Relaxed structures from a DFT study of the gas-phase protolysis Pt(MeCp)(CH3)3 + CH3SH → Pt(CH3S)(MeCp)(CH3)2 + CH4

They can include metastable forms and fragments. Learned potentials proposed many of the starting structures.

A free molecule (9 C, 16 H, 1 Pt and 1 S atoms, singlet), relaxed in ωB97X-D3(BJ):
27
pbc="F F F"
Pt 0.091 0.276 -0.594
C -0.381 0.535 -2.579
H 0.202 1.377 -2.982
H -1.455 0.759 -2.661
H -0.161 -0.37 -3.158
C 1.887 -0.39 -1.333
H 1.742 -1.278 -1.963
H 2.361 0.403 -1.931
H 2.544 -0.648 -0.489
C -1.592 -0.351 2.317
H -2.424 0.114 2.869
H -2.009 -1.109 1.634
H -0.937 -0.856 3.041
C -0.836 0.683 1.539
C 0.572 0.909 1.573
H 1.283 0.384 2.21
C 0.876 1.979 0.661
H 1.86 2.409 0.48
C -0.347 2.404 0.065
H -0.456 3.204 -0.665
C -1.405 1.593 0.593
H -2.462 1.672 0.345
C 0.292 -2.798 0.292
H -0.065 -3.839 0.263
H 1.346 -2.785 -0.021
H 0.219 -2.434 1.328
S -0.744 -1.845 -0.833
